gaseous NbI2, name: niobium diiodide | binary-encounter-Bethe (BEB) theory on G0W0 levels//ωB97X-D3(BJ) (remark: not checked against measurements) | electron-impact ionization rate coefficient (Maxwellian electrons, kT = 2 eV) 1.2e-15 m³/s | electron-impact ionization rate coefficient (Maxwellian electrons, kT = 3 eV) 7.7e-15 m³/s | electron-impact ionization rate coefficient (Maxwellian electrons, kT = 5 eV) 4e-14 m³/s | electron-impact ionization rate coefficient (Maxwellian electrons, kT = 10 eV) 1.6e-13 m³/s
gaseous GeH(OMe), name: hydrido(methoxo)germanium | binary-encounter-Bethe (BEB) theory on G0W0 levels//ωB97X-D3(BJ) (remark: not checked against measurements) | electron-impact ionization rate coefficient (Maxwellian electrons, kT = 2 eV) 3.3e-16 m³/s | electron-impact ionization rate coefficient (Maxwellian electrons, kT = 3 eV) 2.4e-15 m³/s | electron-impact ionization rate coefficient (Maxwellian electrons, kT = 5 eV) 1.4e-14 m³/s | electron-impact ionization rate coefficient (Maxwellian electrons, kT = 10 eV) 6.8e-14 m³/s
gaseous IrClBr3, name: tribromochloroiridium | binary-encounter-Bethe (BEB) theory on G0W0 levels//ωB97X-D3(BJ) (remark: not checked against measurements; a ground state's spin is unsure) | electron-impact ionization rate coefficient (Maxwellian electrons, kT = 2 eV) 7.3e-16 m³/s | electron-impact ionization rate coefficient (Maxwellian electrons, kT = 3 eV) 5.9e-15 m³/s | electron-impact ionization rate coefficient (Maxwellian electrons, kT = 5 eV) 3.6e-14 m³/s | electron-impact ionization rate coefficient (Maxwellian electrons, kT = 10 eV) 1.8e-13 m³/s
gaseous CF3CF2CH3, name: 1,1,1,2,2-pentafluoropropane | binary-encounter-Bethe (BEB) theory on G0W0 levels//ωB97X-D3(BJ) (remark: not checked against measurements) | electron-impact ionization rate coefficient (Maxwellian electrons, kT = 2 eV) 2.7e-17 m³/s | electron-impact ionization rate coefficient (Maxwellian electrons, kT = 3 eV) 4.7e-16 m³/s | electron-impact ionization rate coefficient (Maxwellian electrons, kT = 5 eV) 5.5e-15 m³/s | electron-impact ionization rate coefficient (Maxwellian electrons, kT = 10 eV) 4.6e-14 m³/s
gaseous IrO2Br2, name: dibromodioxoiridium | binary-encounter-Bethe (BEB) theory on G0W0 levels//ωB97X-D3(BJ) (remark: not checked against measurements) | electron-impact ionization rate coefficient (Maxwellian electrons, kT = 2 eV) 3.6e-16 m³/s | electron-impact ionization rate coefficient (Maxwellian electrons, kT = 3 eV) 3.1e-15 m³/s | electron-impact ionization rate coefficient (Maxwellian electrons, kT = 5 eV) 2.1e-14 m³/s | electron-impact ionization rate coefficient (Maxwellian electrons, kT = 10 eV) 1.1e-13 m³/s
gaseous GaMe3(C2H4), name: (ethylene)trimethylgallium | binary-encounter-Bethe (BEB) theory on G0W0 levels//ωB97X-D3(BJ) (remark: not checked against measurements) | electron-impact ionization rate coefficient (Maxwellian electrons, kT = 2 eV) 4.9e-16 m³/s | electron-impact ionization rate coefficient (Maxwellian electrons, kT = 3 eV) 3.9e-15 m³/s | electron-impact ionization rate coefficient (Maxwellian electrons, kT = 5 eV) 2.6e-14 m³/s | electron-impact ionization rate coefficient (Maxwellian electrons, kT = 10 eV) 1.3e-13 m³/s
gaseous Ir(MeCp)(chd), name: (1,3-cyclohexadiene)(methylcyclopentadienyl)iridium | binary-encounter-Bethe (BEB) theory on G0W0 levels//ωB97X-D3(BJ) (remark: not checked against measurements) | electron-impact ionization rate coefficient (Maxwellian electrons, kT = 2 eV) 2.5e-15 m³/s | electron-impact ionization rate coefficient (Maxwellian electrons, kT = 3 eV) 1.4e-14 m³/s | electron-impact ionization rate coefficient (Maxwellian electrons, kT = 5 eV) 7.2e-14 m³/s | electron-impact ionization rate coefficient (Maxwellian electrons, kT = 10 eV) 3.1e-13 m³/s
gaseous GaO, name: gallium monoxide | binary-encounter-Bethe (BEB) theory on G0W0 levels//ωB97X-D3(BJ) (remark: not checked against measurements) | electron-impact ionization rate coefficient (Maxwellian electrons, kT = 2 eV) 1.5e-16 m³/s | electron-impact ionization rate coefficient (Maxwellian electrons, kT = 3 eV) 1.2e-15 m³/s | electron-impact ionization rate coefficient (Maxwellian electrons, kT = 5 eV) 7.5e-15 m³/s | electron-impact ionization rate coefficient (Maxwellian electrons, kT = 10 eV) 3.6e-14 m³/s